When Ba1 Ge2 Na1 (Pnma) is calculated with r2SCAN+rVV10, from the Fermi surface, the directionally averaged Drude plasma energy is 2.11 eV. When Ca1 Ga2 N2 (R$\bar{3}$m) (temperature: 300, carriers: holes, doping: 18) is calculated with r²SCAN, the ion-clamped dielectric constant passed to AMSET is 7.0, the ε$_{static}$ as supplied to AMSET is 15.2, the effective polar optical phonon energy is 75 meV and the longitudinal elastic constant supplied to AMSET is 268 GPa. When B1 K1 N2 Na2 (I4/mmm) is calculated with strained cells' levels (r2SCAN, without spin-orbit coupling), the hole deformation potential is 2.2 eV. When La1 Rh1 Si1 (P2$_{1}$3) is calculated with r²SCAN, the formation energy from the elements is -1.05 eV/atom. Experimentally, I3 Sb1 (R-3) has a band gap of 2.2 eV. When I3 Sb1 (C2/m) is calculated with r2SCAN+rVV10, the computed band gap E$_{g}$ is 1.74 eV. We ran r2SCAN+rVV10 with independent particles and HSE06's gap, at long wavelengths on Na2 O2 (P$\bar{6}$2m) and found that its static birefringence Δn (IPA) is 0.214 and its index of refraction n(λ → ∞) at the independent-particle level is 1.53. Measurements on Ge2 Se5 Tl2 (C2/c) find a density of 6 g/cm³ (Tl4Ge4S10 type, X-ray density, X-ray diffraction). We ran r2SCAN+rVV10 on Ge2 Se5 Tl2 (C2/c) and found that its ρ$_{calc}$ is 6.06 g/cm3, its energy relative to competing phases is -15 meV/atom and its atomization energy per atom is 3.33 eV/atom. We ran r2SCAN+rVV10 on Cd3SnSe5 (P1) and found that its effective hole mass m$_{h}$* along the direction of largest mass is 2.38 m₀, its energy separation between the highest and second-highest valence bands at the VBM k-point is 0.09 eV, its minimum energy separation to the next conduction band for states near the CBM is 2.29 eV, its minimum energy spacing between the highest and second-highest valence bands near the band edge is 0.04 eV, its splitting between the spin-up and spin-down conduction band minima is 0.00 eV and its abs(E$_{v}$↑ − E$_{v}$↓) is 0.00 eV. When Pd2 Si1 (P$\bar{6}$2m) is calculated with r²SCAN, the mean absorption cross section per unit volume of a small sphere in water at wavelengths from 700 to 1350 nm is 5.8 μm² per μm³ and the mean absorption cross section per unit volume of a small sphere in water at wavelengths from 400 to 700 nm is 13.1 μm² per μm³. We ran r²SCAN on Ge1 Na2 S4 Zn1 (C2/c) and found that its clamped-ion dielectric permittivity ε(∞) is 4.44, its lowest optical phonon frequency ω$_{opt}$(Γ) is 28 cm⁻¹, its highest phonon frequency at Γ with the non-analytical term correction is 445 cm⁻¹ and its mean polar phonon frequency is 37 cm⁻¹. We ran DD-r2SCANH with spin-orbit coupling on Cu2MgGeSe4 (Pc) and found that its computed band gap E$_{g}$ is 1.26 eV. We ran at 0 K, r2SCAN on Bi1 F6 K1 Na2 (R3) and found that its largest linear electro-optic coefficient at constant strain is 2.01 pm/V, its largest clamped electro-optic figure of merit n³r/ε with ε along the field is 1.02 pm/V and its n³r^S in the optimum orientation is 6.7 pm/V. We ran rev-vdW-DF2 on Ba1 Bi1 I1 (P4/nmm) and found that its ρ$_{calc}$ is 6.79 g/cm3, its energy relative to competing phases is -35 meV/atom and its Fermi-level density of states is 0.18 per eV per atom. In the lab, TlInSe2 (I4/mcm) shows a band gap of 1.22 eV (single crystal, 300 K, indirect). When tetragonal TlInSe$_{2}$ is calculated with an optimally tuned hybrid with spin-orbit coupling, the computed band gap E$_{g}$ is 1.06 eV. We ran r2SCAN+rVV10 on As2 Ba1 Pd1 (Cmcm) and found that its cell volume per atom is 26.2 Å³ per atom. Experimentally, Ge1 Mg1 O3 (phase not stated) has a formation enthalpy of -1208.3 kJ/mol (298 K). We ran r²SCAN on Ge1 Mg1 O3 (Pna2$_{1}$) and found that its formation energy from the elements is -2.25 eV/atom. In the lab, InSe (phase not stated) shows a density of 5.55 g/cm³. When monoclinic InSe is calculated with r2SCAN+rVV10, the ρ$_{calc}$ is 6.04 g/cm3, the energy relative to competing phases is 14 meV/atom and the atomization energy per atom is 3.31 eV/atom. When Hg2 Pt3 Zn1 (P4/mmm) is calculated with r²SCAN, the cell volume per atom is 16.4 Å³ per atom. When Pb1 Th2 (I4/mmm) is calculated with r²SCAN, the net magnetization is 0.00 μB/atom. We ran r²SCAN on Ac1 N3 Zn3 (R$\bar{3}$) and found that its m$_{e}$* is 0.19 m₀. We ran HSE on Ca1 N6 (Fddd) and found that its static relative permittivity is 7.8. When Li2 Se3 Ti1 (C2/m) is calculated with HSE, the computed band gap E$_{g}$ is 1.11 eV. We ran optB86b-vdW on Ca1 O2 Se1 (P$\bar{1}$) and found that its ρ$_{calc}$ is 3.93 g/cm3. When Cs1 Ga1 O4 Si1 (Pna2$_{1}$) is calculated with r²SCAN, the static relative permittivity is 7.2.